{"compound": "K2TeI6", "space_group": "Fm-3m", "method": "LDA", "conduction-band effective mass [mₑ]": 0.25}
{"compound": "C2Br4S2", "space_group": "P21/c", "method": "PET-MAD-S 1.6+D3(BJ) (machine-learned potential)", "remark": "doubtful: it relaxed to a cell whose proportions differ from the given one's by over 8%", "atomic volume [Å3/atom]": 25.2}
{"compound": "PtNiGe", "space_group": "P4/nmm", "method": "LDA", "DOS near EF (about ±0.2 eV) [states/eV per atom]": 0.167}
{"compound": "Cs2AlH5", "space_group": "P4/mmm", "method": "GGA-PBEsol", "minimum optical phonon frequency ω_min at the Γ point (imaginary modes negative) [cm-1]": 54.50, "average electronic part of the relative permittivity": 3.426, "mean long-wavelength refractive index": 1.851, "birefringence (ne − no)": 0.143}
{"compound": "Cs4BeBi2", "space_group": "R-3m", "method": "GGA-PBEsol", "remark": "without LO-TO splitting", "highest Γ-point phonon frequency [cm-1]": 650}
{"compound": "CeHCl2", "space_group": "P63/mmc", "method": "rVV10", "volumetric mass density [g/cm3]": 4.019, "mean distance to the closest neighbouring atom [angstrom]": 2.609, "cell parameter a [angstrom]": 3.985, "c [angstrom]": 12.74, "⟨dNN⟩ (Ce site, 3-fold coordination) [angstrom]": 2.301}
{"compound": "CsB3S5", "space_group": "P1", "method": "HISS+SOC", "theoretical smallest direct gap [eV]": 4.000}
{"compound": "ZrS3", "space_group": "P21/m", "system": "+0.75% uniaxial strain along [100]", "method": "r2SCAN+D3(BJ)", "minimum optical phonon frequency ω_min at the Γ point (imaginary modes negative) [cm-1]": 83.07}
{"compound": "BaLa2Pt", "space_group": "R3m", "method": "HSE", "theoretical electronic band gap [eV]": 0.00}
{"compound": "InGa4N5", "space_group": "Imm2", "method": "r²SCAN", "atomic volume [Å3/atom]": 12.1}
{"compound": "Ni4GeSi", "space_group": "P4/mmm", "method": "HSE", "remark": "without LO-TO splitting", "highest Γ-point phonon frequency [cm-1]": 420}
{"compound": "Sr6AlFeO2", "space_group": "Fm-3m", "method": "optB88-vdW+U", "net spin moment [μB/atom]": 0.19}
{"compound": "Ta2WN3", "space_group": "Cm", "method": "r²SCAN", "DOS near EF (about ±0.2 eV) [states/eV per atom]": 0.334, "isotropically averaged Drude plasma energy [eV]": 4.349, "mean ρ0 × λ over crystal directions [10⁻¹⁶ Ω m²]": 12.95}
{"compound": "SrAg2S2", "space_group": "P-3m1", "method": "HSE", "conduction-band effective mass [mₑ]": 0.20}
{"compound": "Ni2CuGa", "space_group": "P4/mmm", "system": "on the lattice of Pt2CuGa", "method": "GGA-PBEsol", "net spin moment [μB/atom]": 0.00}
{"compound": "CsTlCaBrI3", "space_group": "Imm2", "method": "HISS", "conduction-band effective mass [mₑ]": 0.76}
{"compound": "Mn4Ni4BiSb3", "space_group": "P-43m", "method": "GGA-PBEsol", "DOS near EF (about ±0.4 eV) [states/eV per atom]": 0.284, "G_VRH [GPa]": 52.22, "modulus of elasticity (Hill average) [GPa]": 137.2, "elastic tensor component C11 [GPa]": 186.6, "elastic tensor component C12 [GPa]": 91.09, "elastic tensor component C44 [GPa]": 55.41}
{"compound": "Ba2RuInO6", "space_group": "Fm-3m", "system": "+0.5% biaxial strain in the (111) plane", "method": "HSE", "remark": "not the ground state", "largest on-site spin moment [Bohr magnetons]": 1.831, "E(ε) − E(0) [meV/atom]": 0.631, "average of the two in-plane principal stresses (tension taken as positive) [GPa]": 1.464}
{"compound": "V2PtS4Se2", "space_group": "P3m1", "system": "on the lattice of Sn2PtS4Se2", "method": "rVV10", "net spin moment [μB/atom]": 0.25}
{"compound": "ZnScZr2", "space_group": "P4mm", "system": "on the lattice of MgScZr2", "method": "GGA-PBEsol", "basal-plane ρe-ph at room temperature [μΩ·cm]": 81.77, "c-axis electron-phonon resistivity at room temperature [μΩ·cm]": 117.7, "λep": 0.794, "electron mean free path λ (300 K) [nm]": 2.162}
{"compound": "GaAl3BP5", "space_group": "R3m", "system": "-1% biaxial strain in the (0001) plane", "method": "LDA", "theoretical smallest direct gap [eV]": 1.002}
{"compound": "Na2AgAuTe2", "space_group": "P-6m2", "method": "optB88-vdW", "formation energy from the elements [eV atom⁻¹]": -0.50}
{"compound": "Ti3VC2N2", "space_group": "Cmmm", "method": "r2SCAN-L", "formation energy from the elements [eV atom⁻¹]": -1.34}
{"compound": "Rb2BeO2", "space_group": "Ibam", "method": "BEEF-vdW", "remark": "without LO-TO splitting", "highest Γ-point phonon frequency [cm-1]": 741}